First-principles data

compound & symmetry & system & method & result & observed \\
\hline
Zn4CuGaAs & P4/mmm & - & r²SCAN & crystallographic density Dx 7.064 g/cm3; mean nearest-neighbour (NN) spacing 2.668 Å; average nearest-neighbor distance at the 11-coordinate Zn site 2.787 Å & - \\
BaIn2 & Imma & - & r²SCAN & crystallographic density Dx 6.230 g/cm3; mean nearest-neighbour (NN) spacing 3.188 Å; lattice constant a 5.273 Å; length of lattice vector b 8.611 Å; cell parameter along the c axis 8.615 Å; average nearest-neighbor distance at the 14-coordinate Ba site 3.819 Å & - \\
WTa2S5Te & Cm & - & r²SCAN+D3(BJ) & crystallographic density Dx 7.528 g/cm3; mean nearest-neighbour (NN) spacing 2.462 Å; lattice constant a 12.96 Å; length of lattice vector b 3.328 Å; cell parameter along the c axis 10.04 Å; β (conventional cell) 121.8 ° & - \\
Au1 Ba2 Cd3 Ge4 & C222 & - & r²SCAN & crystallographic density Dx 7.499 g/cm3; mean nearest-neighbour (NN) spacing 2.831 Å; lattice constant a 6.602 Å; length of lattice vector b 11.19 Å; cell parameter along the c axis 6.593 Å; average nearest-neighbor distance at the 4-coordinate Au site 2.744 Å & - \\
barium stannate & Cmcm & - & r²SCAN & crystallographic density Dx 6.939 g/cm3; mean nearest-neighbour (NN) spacing 2.222 Å; lattice constant a 3.251 Å; length of lattice vector b 11.32 Å; cell parameter along the c axis 7.905 Å; mean bond length at the Ba site for 8-fold coordination 2.743 Å & BaSnO3 (Pm-3m): density = 7.24 g/cm³ \\
Al2 Br1 I1 S2 & Pmm2 & - & HSE06+D3 & crystallographic density Dx 3.631 g/cm3; mean nearest-neighbour (NN) spacing 2.464 Å; lattice constant a 3.572 Å; length of lattice vector b 4.799 Å; cell parameter along the c axis 8.667 Å; average nearest-neighbor distance at the 6-coordinate Al site 2.474 Å & - \\
C1 Hf1 N3 Ta3 & Pm-3m & - & GGA-PBEsol & crystallographic density Dx 14.90 g/cm3; mean nearest-neighbour (NN) spacing 2.210 Å; lattice constant a 4.421 Å; average nearest-neighbor distance at the 6-coordinate Ta site 2.210 Å & - \\
Au1 Br1 Cs2 I2 Rb2 & Cmmm & - & r²SCAN & crystallographic density Dx 3.975 g/cm3; mean nearest-neighbour (NN) spacing 3.667 Å; lattice constant a 10.38 Å; length of lattice vector b 15.01 Å; cell parameter along the c axis 5.184 Å; mean bond length at the Br site for 6-fold coordination 3.680 Å & - \\
Co1 Ga1 Mn2 & F-43m & under biaxial strain of +2.4% in the (001) plane & r²SCAN & crystallographic density Dx 7.666 g/cm3; mean nearest-neighbour (NN) spacing 2.562 Å; min. Ga–1NN distance 2.562 Å; maximum distance from Ga to its first-shell neighbors 2.562 Å; perpendicular strain ε⊥ along the (001) normal -3.705 % & - \\
Fe2 Ir3 Rh1 Ta2 & Fmmm & - & r²SCAN & crystallographic density Dx 16.61 g/cm3; mean nearest-neighbour (NN) spacing 2.704 Å; lattice constant a 7.398 Å; length of lattice vector b 7.891 Å; cell parameter along the c axis 7.896 Å; average nearest-neighbor distance at the 12-coordinate Fe site 2.733 Å & - \\
HfSc5Ru4Ga2 & I4/mmm & - & r²SCAN & crystallographic density Dx 7.633 g/cm3; mean nearest-neighbour (NN) spacing 2.780 Å; lattice constant a 4.603 Å; cell parameter along the c axis 19.45 Å; mean bond length at the Sc site for 14-fold coordination 3.007 Å; mean bond length at the Hf site for 14-fold coordination 2.975 Å & - \\
CoRu7 & Fm-3m & - & GGA-PBEsol & crystallographic density Dx 12.23 g/cm3; mean nearest-neighbour (NN) spacing 2.640 Å; lattice constant a 7.466 Å; average nearest-neighbor distance at the 12-coordinate Ru site 2.640 Å & - \\
Cd1 Cu2 Se1 Sn1 Te3 & Cm & - & r²SCAN & crystallographic density Dx 5.919 g/cm3; mean nearest-neighbour (NN) spacing 2.545 Å; lattice constant a 8.697 Å; length of lattice vector b 8.711 Å; cell parameter along the c axis 7.444 Å; β (conventional cell) 125.3 ° & - \\
La4Se3O & Pm-3m & - & GGA-PBEsol & crystallographic density Dx 6.676 g/cm3; mean nearest-neighbour (NN) spacing 2.929 Å; lattice constant a 5.859 Å; mean bond length at the Se site for 6-fold coordination 2.929 Å; mean bond length at the O site for 6-fold coordination 2.929 Å & - \\
Sc1 Ti1 & P-6m2 & 1:1 superlattice & GGA-PBEsol & crystallographic density Dx 3.910 g/cm3; mean nearest-neighbour (NN) spacing 2.985 Å; lattice constant a 3.081 Å; cell parameter along the c axis 4.795 Å; mean bond length at the Ti site for 12-fold coordination 3.033 Å; mean bond length at the Sc site for 12-fold coordination 3.033 Å & - \\
Ge1 Sr4 Te5 & I4/mmm & - & r²SCAN & crystallographic density Dx 4.921 g/cm3; mean nearest-neighbour (NN) spacing 3.224 Å; lattice constant a 4.660 Å; cell parameter along the c axis 32.98 Å; average nearest-neighbor distance at the 6-coordinate Ge site 3.238 Å & - \\
Ag1 Au1 Cd1 S4 Si1 & I-4 & - & r²SCAN & crystallographic density Dx 5.397 g/cm3; mean nearest-neighbour (NN) spacing 2.291 Å; lattice constant a 5.568 Å; cell parameter along the c axis 11.38 Å; average nearest-neighbor distance at the 4-coordinate Au site 2.511 Å & - \\
ordered Hf0.75Ti0.25O2 & C2/m & - & HSE06 & crystallographic density Dx 8.212 g/cm3; mean nearest-neighbour (NN) spacing 2.011 Å; lattice constant a 9.517 Å; length of lattice vector b 6.319 Å; cell parameter along the c axis 4.784 Å; β (conventional cell) 90.09 ° & - \\
Hf3TiC4 & Pmmm & - & r²SCAN & crystallographic density Dx 10.97 g/cm3; mean nearest-neighbour (NN) spacing 2.265 Å; lattice constant a 3.233 Å; length of lattice vector b 4.577 Å; cell parameter along the c axis 6.461 Å; average nearest-neighbor distance at the 6-coordinate Ti site 2.261 Å & - \\
LaAgCu4 & F-43m & - & r²SCAN & crystallographic density Dx 8.710 g/cm3; mean nearest-neighbour (NN) spacing 2.680 Å; lattice constant a 7.256 Å; average nearest-neighbor distance at the 16-coordinate Ag site 3.038 Å & - \\
ordered GaP0.25Sb0.75 & Cmmm & - & r²SCAN & crystallographic density Dx 6.387 g/cm3; mean nearest-neighbour (NN) spacing 2.704 Å; lattice constant a 8.051 Å; length of lattice vector b 11.23 Å; cell parameter along the c axis 3.883 Å; average nearest-neighbor distance at the 6-coordinate Ga site 2.806 Å & - \\
In2GeO & I-42d & - & r²SCAN & crystallographic density Dx 6.085 g/cm3; mean nearest-neighbour (NN) spacing 2.344 Å; lattice constant a 5.485 Å; cell parameter along the c axis 11.55 Å; average nearest-neighbor distance at the 4-coordinate Ge site 2.604 Å & - \\
Mo4 Nb3 Ti1 & P4/mmm & - & r²SCAN & crystallographic density Dx 8.967 g/cm3; mean nearest-neighbour (NN) spacing 2.772 Å; lattice constant a 3.208 Å; cell parameter along the c axis 12.78 Å; average nearest-neighbor distance at the 8-coordinate Ti site 2.765 Å & - \\
Na2 Ni1 O2 Se2 Sr2 & I4/mmm & - & GGA-PBEsol & crystallographic density Dx 4.720 g/cm3; mean nearest-neighbour (NN) spacing 2.489 Å; lattice constant a 3.986 Å; cell parameter along the c axis 20.81 Å; average nearest-neighbor distance at the 8-coordinate Na site 2.814 Å & - \\
Ag4 Ge1 S6 Si1 & Cm & - & r²SCAN & crystallographic density Dx 4.623 g/cm3; mean nearest-neighbour (NN) spacing 2.284 Å; lattice constant a 7.106 Å; length of lattice vector b 11.62 Å; cell parameter along the c axis 7.109 Å; β (conventional cell) 117.5 ° & - \\
Be5 Ca1 P4 & P-3m1 & - & r²SCAN & crystallographic density Dx 2.462 g/cm3; mean nearest-neighbour (NN) spacing 2.293 Å; lattice constant a 3.627 Å; cell parameter along the c axis 12.38 Å; mean distance between the Be site and its first-shell neighbors 2.289 Å & - \\
Ga2 Li2 Se1 Te3 & C2 & - & GGA-PBEsol & crystallographic density Dx 4.626 g/cm3; mean nearest-neighbour (NN) spacing 2.524 Å; lattice constant a 12.91 Å; length of lattice vector b 6.261 Å; cell parameter along the c axis 6.132 Å; β (conventional cell) 117.0 ° & - \\
Al2 Ca1 P2 & R-3m & - & r²SCAN & crystallographic density Dx 2.425 g/cm3; mean nearest-neighbour (NN) spacing 2.527 Å; lattice constant a 3.840 Å; cell parameter along the c axis 25.09 Å; average nearest-neighbor distance at the 3-coordinate P site 2.429 Å & - \\
silver dithionate & P2_1/m & - & r²SCAN & crystallographic density Dx 4.986 g/cm3; mean nearest-neighbour (NN) spacing 1.708 Å; length of lattice vector b 6.595 Å; cell parameter along the c axis 6.614 Å; β (conventional cell) 95.17 °; mean distance between the S site and its first-shell neighbors 1.723 Å & - \\
Ca1 P1 Pt1 & P-6m2 & - & r²SCAN & crystallographic density Dx 7.414 g/cm3; mean nearest-neighbour (NN) spacing 2.604 Å; lattice constant a 4.043 Å; cell parameter along the c axis 4.211 Å; average nearest-neighbor distance at the 3-coordinate Pt site 2.334 Å & - \\
As1 Ga5 N2 Sb2 & Cm & - & r²SCAN & crystallographic density Dx 5.956 g/cm3; mean nearest-neighbour (NN) spacing 2.151 Å; lattice constant a 12.69 Å; length of lattice vector b 3.771 Å; cell parameter along the c axis 9.359 Å; β (conventional cell) 120.1 ° & - \\
Al2 Cu1 W1 & I4/mmm & - & r²SCAN & crystallographic density Dx 8.825 g/cm3; mean nearest-neighbour (NN) spacing 2.668 Å; lattice constant a 3.773 Å; cell parameter along the c axis 7.968 Å; average nearest-neighbor distance at the 12-coordinate Cu site 2.718 Å & - \\